First-principles data

At the LAK on r²SCAN geometries level, an In atom (neighbours O at 2.08, 2.12, 2.12, 2.16 and 2.39 Å; nearest metal Zn at 3.25 Å; 2.48 Å from the defect) at an O vacancy (charge +1; the missing O was bonded to 1 In, 1 Ga and 1 Zn; nearest metals Ga at 1.9 Å, Zn at 2.3 Å, In at 2.5 Å, Zn at 3.2 Å and In at 3.4 Å) in amorphous InGaZnO4 (remark: a learned potential made the glass; it may ionize in a larger cell; this form is never the stable one in HSE06) shows a local s spin magnetization inside the PAW sphere of 0.007 electrons, a np↑ − np↓ within the atomic PAW sphere of 0.002 electrons and a d spin density integrated over the atom's PAW sphere of 0.002 electrons.